Simulation summary

The etch step (*N)(*O)2SiF + H2O(g) → (*O)2SiF(OH) + *NH (H2O breaking the Si-N back bond) on amorphous Si2N2O surface bearing 1.7 NH2 groups, 3.4 OH groups and 3.4 NH groups per square nanometer (bond cleavage at the Si initially bound to F (1.59 Å), O (1.62 Å), O (1.62 Å) and N (1.70 Å), the broken bond being 1.70 Å long, 1.18 nm² cell) was studied in rev-vdW-DF2//r2SCAN+rVV10 (remark: r2SCAN+rVV10 missed its lab check on barriers; a lower path may exist; its edge-sharing tetrahedra may be unusually reactive; one patch of a glass that a learned potential made; one site of one small amorphous model; the path runs on past a lower adduct; the surface is metastable, as it has a lower form), where its activation barrier relative to the adsorbed reactants equals 1.57 eV, its energy of the transition state with respect to the infinitely separated reactants equals 0.77 eV and its activation barrier in the backward direction from an intermediate equals 1.14 eV.
An O atom (neighbours Ga at 1.88 Å (which has 5 O), In at 2.14 Å (6 O), In at 2.33 Å (6 O), In at 2.44 Å (4 O); 3.51 Å from the defect) at an O vacancy with one H 2.4 Å away (charge 0; as H on metal; the missing O was bonded to 1 In and 2 Ga; the metals nearest to the vacant site are In at 1.8 Å, In at 2.4 Å, Ga at 2.6 Å, Zn at 3.0 Å and Ga at 3.5 Å) in amorphous In-Ga-Zn oxide (In:Ga:Zn = 2:1:1) was studied in DFT (r2SCAN) (remark: not checked against measurements; a learned potential made the glass; this form is never the stable one in HSE06), where its contact hyperfine parameter for O-17 equals -34.3 MHz, its principal ¹⁷O HFCC (smallest in magnitude) equals -27.9 MHz, its principal ¹⁷O HFCC (middle in magnitude) equals -28.0 MHz and its largest-magnitude principal value of the ¹⁷O hyperfine tensor equals -47.0 MHz.